Calculated properties

DFT-LDA predicts that S_B (site 2 of 4) in WMoB4 (space group R3m, no. 160) (1 in 16) has a substitution energy E_sub of 2.03 eV.
PBE+D3(BJ) predicts that Te_Se (site 2 of 3) in SnSSe (space group P3m1, no. 156) (1 in 12) has a substitution energy E_sub of 0.63 eV.
SevenNet-l3i5+D3(BJ) (machine-learned potential) gives Ga_Si (site 4 of 5) in GeSi5N8 (space group Pm, no. 6) (1 in 10) a substitution energy E_sub of 3.75 eV.
r2SCAN meta-GGA predicts that As_C in ScAlCO (space group R-3m, no. 166) (1 in 8) (remark: doubtful) has a substitution energy E_sub of 1.27 eV.
DFT (PBE) gives Nb_Ta in gamma′-TaCo3 (1 in 8) (remark: doubtful: it includes the strain energy of another functional's geometry) a substitution energy E_sub of 0.24 eV.
DFT (PBEsol) predicts that Co_Os in ThOs2Si2 (space group I4/mmm, no. 139) (1 in 10) has a substitution energy E_sub of -0.16 eV.
DFT (PBEsol) predicts that Bi substituting for Sr in SrGaGeH (space group P3m1) (1 in 9) has a substitution energy E_sub of 3.80 eV.
PET-MAD-S 1.6 (machine-learned potential) predicts that As substituting for Sn in Pt6GaSn (space group P4/mmm) (1 in 4) has a substitution energy E_sub of 1.33 eV.
r2SCAN meta-GGA gives As substituting for Te (next to 6 Ge) in Ge2SbAuTe5 (space group P3m1) (1 in 20) (remark: doubtful: it includes the strain energy of another functional's geometry) a substitution energy E_sub of 0.37 eV.
DFT-LDA gives In substituting for Li in β-LiAl (space group Fd-3m) (1 in 16) (remark: doubtful: it includes the strain energy of another functional's geometry) a substitution energy E_sub of 1.22 eV.
rVV10 gives Sb substituting for Nb (next to 4 S and 2 Se) in NbWSSe3 (space group Pmm2) (1 in 4) a substitution energy E_sub of 4.38 eV.
DFT (PBE) gives Sb substituting for Te (site 2 of 2) in Mg4S3Te (space group Pm) (1 in 4) (remark: doubtful: it includes the strain energy of another functional's geometry) a substitution energy E_sub of 2.10 eV.
PET-OMat-S+D3(BJ) (machine-learned potential) predicts that I_Se (next to 2 Sn and 1 Zr) in ZrSnS2Se2 (space group Pm, no. 6) (1 in 8) has a substitution energy E_sub of -0.52 eV.
DFT-LDA gives Pb_Ag in NaCl-type AgCl (1 in 16) (remark: doubtful) a substitution energy E_sub of 0.05 eV.
PET-OMat-S (machine-learned potential) predicts that Br substituting for Te in a sheet of HfSeTe (1 in 12) has a substitution energy E_sub of -0.95 eV.
DFT (PBEsol) gives Sn substituting for P in cristobalite-type BPO4 (space group I-4) (1 in 5) a substitution energy E_sub of 6.14 eV.